DFT results

crystal; symmetry; case; method; result
Sr2TaNbO7; No. 8; -1.5% biaxial strain in the (001) plane; hybrid DFT (HSE06); calculated smallest valence-to-conduction band gap at the same k-point 5.957 eV
EuPdGe3; I4mm; -; DFT (r2SCAN); E_form -0.6 eV per atom